Calculated properties

HfZrTiN3 in P3m1, neutral vacant titanium site, supercell size: 24 atoms; PBEsol; average outward relaxation of the first-neighbor shell around the defect 0.091 Å; largest displacement magnitude among host-lattice atoms 0.094 Å
YSc in P-6m2, neutral Y vacancy, under -2.4% of biaxial strain in the (0001) plane, 36-atom cell; PBEsol; average outward relaxation of the first-neighbor shell around the defect -0.017 Å; largest displacement magnitude among host-lattice atoms 0.049 Å
cubic aluminum arsenide, neutral aluminum antisite on the arsenic site, supercell size: 54 atoms; PBE; average outward relaxation of the first-neighbor shell around the defect 0.085 Å; largest displacement magnitude among host-lattice atoms 0.085 Å
Zr2GeSiO8 in I-4, neutral vacant oxygen site (next to 1 Si), supercell size: 24 atoms; LDA; average outward relaxation of the first-neighbor shell around the defect -0.190 Å; largest displacement magnitude among host-lattice atoms 0.191 Å
In4Ga2P3As3 in Cm, neutral gallium antisite on the indium site (site 3 of 4), supercell size: 36 atoms; r²SCAN; average outward relaxation of the first-neighbor shell around the defect -0.144 Å; largest displacement magnitude among host-lattice atoms 0.147 Å
Ga2AsP in P-4m2, neutral phosphorus antisite on the arsenic site, supercell size: 32 atoms; PBE; average outward relaxation of the first-neighbor shell around the defect -0.063 Å; largest displacement magnitude among host-lattice atoms 0.066 Å
B2PN in P-4m2, neutral vacant phosphorus site, supercell size: 32 atoms; r²SCAN; average outward relaxation of the first-neighbor shell around the defect -0.259 Å; largest displacement magnitude among host-lattice atoms 0.427 Å
Ga3AsSb2 in Imm2, neutral As vacancy, 30-atom cell; PBEsol; average outward relaxation of the first-neighbor shell around the defect -0.253 Å; largest displacement magnitude among host-lattice atoms 0.564 Å
TaNbTiN3 in P3, neutral tantalum antisite on the titanium site, supercell size: 36 atoms; PBEsol; average outward relaxation of the first-neighbor shell around the defect 0.011 Å; largest displacement magnitude among host-lattice atoms 0.029 Å
fluorite-type lutetium dihydride in Fm-3m, neutral vacant lutetium site, supercell size: 24 atoms; r²SCAN; average outward relaxation of the first-neighbor shell around the defect 0.179 Å; largest displacement magnitude among host-lattice atoms 0.179 Å
tetragonal perovskite barium titanate, neutral vacant titanium site, supercell size: 40 atoms; PBEsol; average outward relaxation of the first-neighbor shell around the defect 0.179 Å; largest displacement magnitude among host-lattice atoms 0.240 Å
TaNbVN3 in P3, neutral vacant niobium site, supercell size: 36 atoms; PBEsol; average outward relaxation of the first-neighbor shell around the defect 0.009 Å; largest displacement magnitude among host-lattice atoms 0.046 Å
SiGe7 in P3m1, neutral germanium antisite on the silicon site, supercell size: 72 atoms; PBEsol; average outward relaxation of the first-neighbor shell around the defect 0.041 Å; largest displacement magnitude among host-lattice atoms 0.045 Å
HfTiN2 in P4/mmm, neutral titanium antisite on the hafnium site, supercell size: 32 atoms; LDA; average outward relaxation of the first-neighbor shell around the defect -0.028 Å; largest displacement magnitude among host-lattice atoms 0.042 Å
GaAlN2 in P3m1, neutral vacant gallium site, supercell size: 36 atoms; PBE; average outward relaxation of the first-neighbor shell around the defect 0.165 Å; largest displacement magnitude among host-lattice atoms 0.186 Å
YSc3AlN5 in R3m, neutral Sc vacancy (site 2 of 3), 30-atom cell; PBE; average outward relaxation of the first-neighbor shell around the defect 0.158 Å; largest displacement magnitude among host-lattice atoms 0.177 Å
skutterudite cobalt triantimonide, neutral vacant antimony site, supercell size: 32 atoms; r²SCAN; average outward relaxation of the first-neighbor shell around the defect 0.059 Å; largest displacement magnitude among host-lattice atoms 0.379 Å
SnGe3Si2N8 in Pm, neutral vacant nitrogen site (site 8 of 8), supercell size: 28 atoms; r²SCAN; average outward relaxation of the first-neighbor shell around the defect -0.074 Å; largest displacement magnitude among host-lattice atoms 0.325 Å
NbWSSe3 in P3m1, neutral tungsten antisite on the selenium site (site 2 of 3), supercell size: 24 atoms; rev-vdW-DF2; average outward relaxation of the first-neighbor shell around the defect -0.307 Å; largest displacement magnitude among host-lattice atoms 0.349 Å
Zr3GeO8 in I-42m, neutral Zr vacancy (8-fold site), 24-atom cell; PBE; average outward relaxation of the first-neighbor shell around the defect 0.180 Å; largest displacement magnitude among host-lattice atoms 0.283 Å
low cristobalite (silica), neutral vacant silicon site, supercell size: 24 atoms; PBE; average outward relaxation of the first-neighbor shell around the defect -0.180 Å; largest displacement magnitude among host-lattice atoms 0.503 Å
Y2Ti2GeSi in P4mm, neutral titanium antisite on the yttrium site (next to 1 Ge, 4 Si and 4 Ti), supercell size: 24 atoms; LDA; average outward relaxation of the first-neighbor shell around the defect -0.040 Å; largest displacement magnitude among host-lattice atoms 0.082 Å
Zr3Se4Te2 in P3m1, neutral vacant selenium site (site 3 of 4), supercell size: 36 atoms; rVV10; average outward relaxation of the first-neighbor shell around the defect 0.070 Å; largest displacement magnitude among host-lattice atoms 0.071 Å
HfSnO4 in Cmmm, neutral vacant tin site, 24-atom supercell at -0.75% (001) epitaxial strain, {001} in tetragonal indexing; PBEsol; average outward relaxation of the first-neighbor shell around the defect 0.291 Å; largest displacement magnitude among host-lattice atoms 0.901 Å
Cd2Zn2SeTe3 in Pmm2, neutral Zn vacancy, 32-atom cell; PBE; average outward relaxation of the first-neighbor shell around the defect -0.126 Å; largest displacement magnitude among host-lattice atoms 0.194 Å
CoFe in C2/m, neutral vacant iron site (next to 6 Co and 2 Fe), supercell size: 24 atoms; PBE; average outward relaxation of the first-neighbor shell around the defect -0.036 Å; largest displacement magnitude among host-lattice atoms 0.063 Å
niobium dioxide (NbO2) in I41/a, neutral vacant niobium site, supercell size: 24 atoms; PBE; average outward relaxation of the first-neighbor shell around the defect 0.155 Å; largest displacement magnitude among host-lattice atoms 0.441 Å
PtCuAl3 in P3m1, neutral vacant platinum site, 45-atom supercell at +2% (0001) epitaxial strain; PBE; average outward relaxation of the first-neighbor shell around the defect -0.078 Å; largest displacement magnitude among host-lattice atoms 0.224 Å
Ga5P2AsSb2 in Cm, neutral gallium antisite on the antimony site (site 2 of 2), supercell size: 30 atoms; PBEsol; average outward relaxation of the first-neighbor shell around the defect -0.158 Å; largest displacement magnitude among host-lattice atoms 0.216 Å
Cd3ZnS2Se2 in R3m, neutral S vacancy (next to 3 Cd and 1 Zn), 32-atom cell; PBEsol; average outward relaxation of the first-neighbor shell around the defect -0.263 Å; largest displacement magnitude among host-lattice atoms 0.430 Å
In2GaN3 in P3m1, neutral vacant nitrogen site (site 1 of 6), supercell size: 36 atoms; PBE; average outward relaxation of the first-neighbor shell around the defect -0.071 Å; largest displacement magnitude among host-lattice atoms 0.126 Å
ZrPtSi2 in Pmc21, neutral vacant platinum site, supercell size: 32 atoms; PBEsol; average outward relaxation of the first-neighbor shell around the defect -0.051 Å; largest displacement magnitude among host-lattice atoms 0.145 Å